formula, symmetry, method, result
Ir5BeGa4, P4/mmm, r²SCAN, Ir 5d partial density of states at the Fermi level per eV per Ir atom 0.19; Ga 4s partial density of states at the Fermi level per eV per Ga atom 0.029; Ga 4p partial density of states at the Fermi level per eV per Ga atom 0.050
monoclinic Na2CeSn3Se6, No. 12, r2SCAN+rVV10, Bader volume averaged over Na sites 9.7 Å3; Bader volume averaged over Ce sites 20.0 Å3; Bader volume averaged over Sn sites 23.4 Å3; Bader volume averaged over Se sites 34.8 Å3
full-Heusler Ni2NbGa, -, r²SCAN, V/N 13.1 Å³ per atom
Y2NiRuAl, Imm2, r²SCAN, absorption cross section per unit volume of a small sphere in water from 400 to 700 nm 14 μm²/μm³; absorption cross section per unit volume of a small sphere in water from 700 to 1350 nm 5.6 μm²/μm³
Ca2AgAu3Al4, P-4m2, r²SCAN, hyperbolic bandwidth 0.00 eV; average interband ε₂ between 800 and 2500 nm 45
cubic NbCoRhGa, No. 216, r²SCAN, fractional change in magnetic moment per fractional change in volume 0.22; B 208 GPa
orthorhombic CdSbS2Cl, No. 62, r²SCAN, elastic stiffness constant C44 23.2 GPa; elastic stiffness constant C55 17.6 GPa; elastic stiffness constant C66 18.4 GPa
ScZr2Ti, Pmmn, r²SCAN, EFG V_zz (Sc) -2.34 ×10²¹ V/m²; electric field gradient asymmetry η at the scandium nucleus 0.49; size of the Sc NMR quadrupolar coupling C_Q 12.5 MHz; highest ν_NQR(Sc) 2.60 MHz; EFG V_zz (Ti) -1.48 ×10²¹ V/m²; electric field gradient asymmetry η at the titanium nucleus 0.03
tetragonal Hf4GaP, No. 97, r²SCAN, L* 74; a* 1; b* (CIELAB color) 0.00; chroma C* 1
TiV5, P-1, r²SCAN, formation energy from the elements 0.03 eV per atom
monoclinic CsPb(CO3)2, No. 15, r²SCAN, plasma frequency 2.13 eV; root mean square (RMS) electron velocity on the Fermi surface 3.35 ×10⁵ m/s; product of resistivity and mean free path 38.5 ×10⁻¹⁶ Ω m²; min. plasma freq. 0.37 eV; ħω_p (max) 2.67 eV; figure of merit ρλ along the optimal transport axis 24.7 ×10⁻¹⁶ Ω m²
monoclinic copper antimony diselenide, No. 6, r2SCAN+rVV10, size of the Sb NMR quadrupolar coupling C_Q 272 MHz; highest ν_NQR(Sb) 80.8 MHz
hexagonal LaZn2, No. 191, r²SCAN, magnetisation μ_0M 0.069 T; Fermi-level spin polarization 26 %
IrSbTe, Pca21, r²SCAN, Bader volume averaged over Ir sites 21.2 Å3; Bader volume averaged over Sb sites 21.4 Å3; Bader volume averaged over Te sites 24.4 Å3
monoclinic SrMoO3(HAsO4)·H2O, No. 15, r²SCAN, CBM effective mass 1.80 m0
monoclinic CaLa2I6, No. 12, r2SCAN+rVV10, mean net atomic charge of Ca from Bader analysis 1.51 e; mean net atomic charge of La from Bader analysis 1.40 e; mean net atomic charge of I from Bader analysis -0.72 e